DFT results

We ran TM on trigonal Nb3Co2NiSi3 (niobium cobalt nickel silicide) in No. 156 (+2% strain applied along the [0001] axis) and found that its reflectance (589 nm) is 53.39 %, its index of refraction at 589 nm is 5.005, its absorption index k at 589 nm is 2.626, its index of refraction at 193 nm is 1.472 and its absorption index k at 193 nm is 2.621.
We ran DFT (LDA) on rhombohedral Hf2ZrN2 (hafnium zirconium nitride) in No. 160 and found that its reflectance (589 nm) is 52.98 %, its index of refraction at 589 nm is 2.706, its absorption index k at 589 nm is 3.047, its index of refraction at 193 nm is 2.104 and its absorption index k at 193 nm is 2.090.
When AgAu in Pmma is calculated with r2SCAN-L, the reflectance (589 nm) is 85.95 %, the index of refraction at 589 nm is 0.489, the absorption index k at 589 nm is 3.421, the index of refraction at 193 nm is 1.203 and the absorption index k at 193 nm is 1.184.
When Mn2IrCo2PdGa2 in P-4m2 is calculated with DFT-r2SCAN, the reflectance (589 nm) is 49.72 %, the index of refraction at 193 nm is 1.683 and the absorption index k at 193 nm is 1.998.
When orthorhombic B3 N4 Sc1 in No. 38 (Ima2 ordering) is calculated with DFT-r2SCAN, the reflectance (589 nm) is 19.13 %, the index of refraction at 589 nm is 2.552, the absorption index k at 589 nm is 0.078 and the index of refraction at 193 nm is 2.421.
When rhombohedral MnNbO3 (manganese niobium oxide) in No. 167 is calculated with DFT-PBEsol, the reflectance (589 nm) is 21.05 %, the index of refraction at 589 nm is 2.256, the absorption index k at 589 nm is 0.911, the index of refraction at 193 nm is 2.009 and the absorption index k at 193 nm is 1.301.
When tetragonal Ni-Al-Ga compound Ni3AlGa2 in No. 123 (under 2.5 GPa pressure) is calculated with DFT-r2SCAN, the reflectance (589 nm) is 37.10 %, the index of refraction at 589 nm is 2.486, the absorption index k at 589 nm is 1.912, the index of refraction at 193 nm is 2.144 and the absorption index k at 193 nm is 2.925.
When cubic MgZr3C (magnesium zirconium carbide) in No. 221 is calculated with DFT-PBEsol, the reflectance (589 nm) is 49.66 %, the index of refraction at 589 nm is 3.821, the absorption index k at 589 nm is 2.668, the index of refraction at 193 nm is 1.652 and the absorption index k at 193 nm is 2.134.